First-principles data

When ScGe2TaO6 (Amm2, #38) is calculated with GGA-PBEsol, the transverse speed of sound in a polycrystal is 2.465 km/s and the elastic Debye temperature is 349.2 K. We ran rVV10 on Ge3S2Se2Te2 (P3m1, #156) (in the unit cell of Hf3S2Se2Te2) and found that its density of states within about 0.2 eV of the Fermi level is 0.679 states/eV per atom. We ran HSE on BaMnWO6 (P312, #149) (uniaxial strain ε = -1% along [11-20]) and found that its largest spin moment on one atom is 2.757 μB, its energy relative to the unstrained cell is 0.702 meV/atom and its uniaxial stress, positive in tension is -1.546 GPa. When Co3Ir3Ni2Si4 (I-42m) is calculated with r²SCAN+rVV10, the volume is 13.0 Å³/atom. When SrCaAg2P2 (P-3m1, #164) is calculated with TASK, the hole mass (harmonic mean over directions) is 0.148 m_e. When ZrTaC2 (P-3m1, #164) is calculated with GGA-PBEsol, the resistivity from phonons at 300 K (in the basal plane) is 29.86 μΩ cm, the resistivity from phonons at 300 K (along c) is 29.68 μΩ cm, the electron-phonon coupling constant λ is 0.616 and the electrons' mean free path at 300 K is 6.240 nm. When Zr3RhGa5 (P-62m, #189) is calculated with PET-OMat-S (machine-learned potential), the volume is 17.6 Å³/atom. When Li2HgBr2I2 (P1, #1) is calculated with TM, the mean electron mass is 0.48 m_e.